Computed values

| Compound | Symmetry | Case | Functional | Remark | Result |
|---|---|---|---|---|---|
| calcium interstitial in amorphous La2O3 | - | charge state +2, averaged over the lowest-energy site in each cell | r²SCAN | a learned potential made the glass | Bader charge of Ca 1.53 e; net spin moment 0.0 μB |
| TaB2 | P6/mmm | Ca diffusing by the vacancy mechanism, Ta-site substitutional–vacancy pair, vacancy also on the Ta site | r²SCAN | - | Bader charge of Ca (at the transition state) 1.16 e; magnetic moment of Ca (at the transition state) 0 μB; relaxation volume (at the transition state) 8.7 Å³; shortest Ca-B distance (at the transition state) 2.45 Å; shortest Ca-Ta distance (at the transition state) 3.07 Å |
| AuAl2 | Fm-3m | Ca diffusing by the vacancy mechanism, Al-site substitutional–vacancy pair, vacancy also on the Al site | r²SCAN | - | Bader charge of Ca (at the transition state) 1.38 e; magnetic moment of Ca (at the transition state) 0 μB; relaxation volume (at the transition state) 12.0 Å³; shortest Ca-Au distance (at the transition state) 2.75 Å; shortest Ca-Al distance (at the transition state) 3.12 Å |
| VN | P-6m2 | Ca migration by the vacancy mechanism, on V's site, paired with a vacancy of V | r²SCAN | a structure wasn't relaxed in its final electronic state | Bader charge of Ca (at the transition state) 1.27 e; magnetic moment of Ca (at the transition state) 0.09 μB; relaxation volume (at the transition state) 9.9 Å³; shortest Ca-N distance (at the transition state) 2.15 Å; shortest Ca-V distance (at the transition state) 2.67 Å |